DFT results

crystal & symmetry & system & functional & calculated E$_{g}$ [eV] & observed \\
\hline
GaAl3N3Sb & Cm & - & r²SCAN-L & 0.00 & - \\
C$_{2}$H$_{6}$Cl$_{5}$TaTe & Cmc2$_{1}$ & at 1 GPa & RS-DDH & 3.53 & - \\
InNbO$_{4}$ & P2/c & - & HSE06 & 4.81 & - \\
Mo$_{2}$VSe$_{2}$Te$_{4}$ & P3m1 & +2% biaxial strain in the (0001) plane, other dimensions held & PBEsol+DMFT & 0.00 & - \\
Te & Pm$\bar{3}$m & at 3 GPa & HSE06 & 0.00 & Te (P3121) at ambient pressure: band gap = 0.33 eV \\
HgAsP & C2 & -1.2% uniaxial strain along [010] & HSE06 & 0.00 & - \\
Sc$_{4}$ZrCd$_{5}$ & P4/mmm & - & HSE06 & 0.00 & - \\
C16H10HgN4O2 & P-1 & at 4.5 GPa & LDA & 1.38 & - \\
ErNiGa$_{5}$ & P4/mmm & - & r2SCAN & 0.00 & - \\
Rb3OsSe4 & I4/mmm & - & HSE06 & 0.00 & - \\
CaIrPb$_{2}$ & Cmcm & - & HSE06 & 0.00 & - \\
Zn3STe2 & P1 & - & AK13 & 1.29 & - \\